{"formula": "rhombohedral AlGa2B3N6", "sg": "R3", "case": "external pressure of 1.5 GPa", "xc": "rev-vdW-DF2", "change in volume [%]": -4.372}
{"formula": "monoclinic NbSb2", "sg": "C2/m", "case": "biaxial ε∥ = -1.2%, (010) plane", "xc": "DFT (r2SCAN)", "remark": "doubtful", "density of states within about 0.2 eV of the Fermi level [states/eV per atom]": 0.134}